Simulation summary

According to r²SCAN+rVV10, a freestanding Hf0.5Zr0.5O2 membrane with (011) faces and 8 cation layers, derived from the polar oIII polymorph (Pca2_1) (polar axis c, Hf and Zr in alternate planes, with 1 H2O taken up on each face and 1 × (H⁺ taken off on the positive face and H⁺ added on the negative face) per 37 Å² cell) (remark: not checked against measurements) has a mean bond length in cation layer 7 (counted from the polarization's positive face) of 2.142 Å and a mean bond length in cation layer 8 (counted from the polarization's positive face) of 2.092 Å.